Simulation summary

compound, space group, system, theory, remark, result
Al2Ga2PAs2Sb, #1, -, hybrid DFT (HSE06), -, hole mass (harmonic mean over directions) 0.214 m_e; energy of mixing from Ga4PAs2Sb and Al4PAs2Sb in the I-4 structure 2.982 meV/atom
MgZn3C4N8, #5, -, DFT-PBEsol, doubtful, hole mass (harmonic mean over directions) 1.494 m_e
Sc3InGa2Al4N10, #5, -, MS0, -, hole mass (harmonic mean over directions) 3.605 m_e
Mg3BeTe4, #215, -, DFT (r2SCAN), -, hole mass (harmonic mean over directions) 0.456 m_e; highest zone-centre vibration of the computed cell 393.8 cm⁻¹; energy of mixing from BeTe and MgTe in the F-43m structure 40.85 meV/atom
Na2Li2ZrO4, C2/m, -, DFT (r2SCAN), doubtful, hole mass (harmonic mean over directions) 1.486 m_e
VNICl3, #2, -, rVV10, doubtful, hole mass (harmonic mean over directions) 1.959 m_e
Fr2NaFeCl6, Fm-3m, -, optPBE-vdW, doubtful, hole mass (harmonic mean over directions) 2.143 m_e
Sc2TaNbO8, #8, -, DFT (r2SCAN), doubtful, hole mass (harmonic mean over directions) 7.338 m_e
Al2SiSe, #122, -, DFT (LDA), -, hole mass (harmonic mean over directions) 0.553 m_e; shear modulus (Hill average) 32.31 GPa; Young's modulus (Hill average) 83.26 GPa; elastic constant C11 92.80 GPa; elastic constant C12 53.66 GPa; elastic constant C13 49.89 GPa
Ga2AlB2As5, #160, -, DFT (LDA), doubtful: the gap is so narrow that the bands may be inverted, hole mass (harmonic mean over directions) 0.162 m_e
ZrGeSeTe3, #36, "freestanding sheet, number of layers: 1", DFT (LDA), -, hole mass (harmonic mean over directions) 0.423 m_e
Cd2Zn4S3Se3, #8, -, DFT (r2SCAN), -, hole mass (harmonic mean over directions) 0.343 m_e; median energy of the optical transitions 6.141 eV
FrAg2CuTe2, #12, -, DFT (r2SCAN), -, hole mass (harmonic mean over directions) 0.553 m_e
Pb4Cd2S3Se3, #12, -, DFT-PBEsol, doubtful: the gap is so narrow that the bands may be inverted, hole mass (harmonic mean over directions) 0.214 m_e
MgTe, Fm-3m, -, hybrid DFT (HSE06), doubtful, hole mass (harmonic mean over directions) 0.420 m_e
Rb6TeSF2, #225, -, DFT-PBEsol, -, hole mass (harmonic mean over directions) 0.877 m_e; shear modulus (Hill average) 12.95 GPa; Young's modulus (Hill average) 32.39 GPa; highest zone-centre vibration of the computed cell 235.3 cm⁻¹; Poisson's ratio (Hill average) 0.250; longitudinal speed of sound in a polycrystal 3.201 km/s